DFT results

r2SCAN on HSE06 geometries predicts that a H_i-F_O pair in tetragonal zirconium(IV) silicate (ZrSiO4) (I41/amd, no. 141) (charge +1, spin 1/2, about C1 symmetry, nucleus: Zr with 7 O at 2.12 to 2.49 Å and 1 F at 2.35 Å, with the most spin) (remark: hardly checked against measurements for such a metal; this charge is never the stable one; the orbital term is left out, and may be large; the isotropic part lacks core polarization; in a test radical the isotropic part was over 25% off the all-electron value) has an axial ⁹¹Zr hyperfine coupling b (A∥ = a + 2b) of 23.6 MHz.